DFT results

* trigonal Ga2AlAs3 (P3m1): PBEsol mean atomic volume 23.0 Å³/atom
* trigonal LiCaInF6 (P-31c), at the lattice parameters of LiCaGaF6: PBE min. optical phonon freq. at Γ (imag. as negative) 84.48 cm⁻¹, orientationally averaged electronic relative permittivity ε_r,∞ 2.247, mean long-wavelength refractive index 1.499, birefringence n_∥ − n_⊥ relative to the optic axis -0.013
* orthorhombic lanthanum scandate (Pnma), +4.5% uniaxial deformation along [100]: PBEsol energy relative to the unstrained structure 14.85 meV/atom, uniaxial tensile stress (negative in compression) 8.118 GPa
* monoclinic MgHfSi2O7 (C2), +1.2% (010) biaxial strain: PET-MAD-S 1.6 (machine-learned potential) mean atomic volume 11.6 Å³/atom
* Si2GeSn (P-6m2): PBEsol electronic DOS in a window of about ±0.2 eV centered on the Fermi energy 0.134 states/eV per atom
* ZrWMo4N6 (P3m1), at 4 GPa: PBEsol mean atomic volume 10.0 Å³/atom
* dolomite-type SrB2SnO6 (R-3), +2% (0001) biaxial strain: PBE (remark: without LO-TO splitting) highest optical phonon frequency at Γ 1167 cm⁻¹
* Sb2SSeTe (R3m), -2.25% biaxial strain in the (0001) plane, other dimensions held: PBE0 (remark: doubtful: the step to a band edge, which was taken from another method's bands, may not hold here) theoretical minimum direct band gap 0.742 eV
* rhombohedral GaAlAsSb (R3m): PBE (remark: doubtful: the gap is so narrow that the bands may be inverted) conduction-band effective mass 0.05 m₀
* triclinic Li2BiAsF12 (P-1), -0.8% (001) biaxial strain: B3LYP theoretical minimum direct band gap 5.062 eV
* orthorhombic zinc metatitanate (Imma): PBE (remark: doubtful) conduction-band effective mass 0.85 m₀
* tetragonal NaLaVO4 (I4mm), spin-unpolarized: rSCAN (remark: doubtful: it includes the strain energy of another functional's geometry) relative energy vs. FM start 140.7 meV per V atom